compound, symmetry, theory, formation energy [eV atom⁻¹], experiment
Ti2AlC MAX phase, P63/mmc, MS2, -0.8, -
TaCl₅, C2/m, BEEF-vdW, -1.5, "formation enthalpy -859 kJ/mol (monoclinic, 298 K)"